{"compound": "cubic Al6CuAg", "space_group": "Fm-3m, No. 225", "system": "neutral Ag monovacancy, supercell size: 32 atoms", "method": "TM", "remark": "doubtful", "average DOS within approximately ±0.4 eV of the Fermi level [states/eV per atom]": 0.388}
{"compound": "tetragonal Al2ScLa", "space_group": "P4/mmm, No. 123", "system": "Zn-on-Al substitution, 25% Zn substitution", "method": "DFT (LDA)", "average DOS within approximately ±0.4 eV of the Fermi level [states/eV per atom]": 0.701}
{"compound": "tetragonal La2Mg3Ba", "space_group": "P4/mmm, No. 123", "method": "MS-PBEl", "average DOS within approximately ±0.4 eV of the Fermi level [states/eV per atom]": 0.991}
{"compound": "hexagonal TiS", "space_group": "P-6m2, No. 187", "system": "W-on-Ti substitution, 1-in-18 replacement", "method": "DFT (r2SCAN)", "average DOS within approximately ±0.4 eV of the Fermi level [states/eV per atom]": 0.344}